Simulation summary

Q: What does vdW-DF3-opt1 give for TiTa4NbC6 [Pmm2]?
A: The DOS near EF (about ±0.4 eV) is 0.328 states/eV per atom.

Task: estimate the r²SCAN result for Zr6RuTe2 [P-62m].
Answer: bulk modulus 121 GPa